Th2Zn17 (R-3m): calculated and measured properties

Lattice constant a
- calculated, PBEsol: 8.897 Å
- expt.: 9.03 Å (Th2Zn17 type)